bare Ge(100), with buckled dimers (p(2×2)) versus amorphous SiO2 with 4.1 OH per nm², initial uptake of SnCl4 with no inhibitor, precursor at 10 Pa / transition-state theory on rev-vdW-DF2//r²SCAN+rVV10 (no better than guessing on published processes) (remark: this method missed its lab check on sticking probabilities; first steps on ideal surfaces, not a film's selectivity; one patch of a glass that a learned potential made; the slab has a lower form; this approach missed its lab check on selectivity; uptake on SiO2 may be too low; uptake on bare Ge may be too high) / rate of uptake on bare germanium normalised to that on SiO2 (log10 of the ratio, 250 °C): 5.5 / rate of uptake on bare germanium normalised to that on SiO2 (log10 of the ratio, 400 °C): 5.2 / rate of uptake on bare germanium normalised to that on SiO2 (log10 of the ratio, 550 °C): 5.0